Computed values

At the transition-state theory on HSE06-D3(BJ)//r²SCAN+rVV10 level, the reaction O-H* + MoO2Cl2 → O-MoO2Cl* + HCl at a full inhibitor layer of trimethoxy(propyl)silane (bound by Si(nPr)(OMe)3 + H* → SiC5H13O2* + CH4O; 0.7 per nm²) on methylated amorphous SiO2 with 2.8 Si-CH3/nm² and 1.4 OH/nm² (model of SiOCH) (1.45 nm² surface unit cell, gas-phase pressure of 10 Pa) (remark: not checked against measurements; one patch of a glass that a learned potential made; the slab may have a lower form; with estimated vibrations) shows a log10 of the net rate per site in s⁻¹ at 250 °C, ignoring competing reactions of -5.9, a log10 of the net rate per site in s⁻¹ at 400 °C, ignoring competing reactions of -4.7 and a log10 of the net rate per site in s⁻¹ at 550 °C, ignoring competing reactions of -3.8.